DFT results

MACE-MPA-0 (machine-learned potential) predicts that rhombohedral ZnNi2PdY4 [R-3m, rhombohedral] has a C44 of 29.75 GPa, a VRH Poisson's ratio of 0.331, a polycrystalline longitudinal sound velocity of 4.225 km/s, an aggregate shear-wave velocity VS of 2.122 km/s and a ΘD (elastic) of 256.6 K.
MACE-MPA-0 (machine-learned potential) predicts that Ni4Cu3 [I4/mmm] has a C44 of 104.7 GPa, a VRH Poisson's ratio of 0.312, a polycrystalline longitudinal sound velocity of 5.421 km/s, an aggregate shear-wave velocity VS of 2.832 km/s and a ΘD (elastic) of 419.4 K.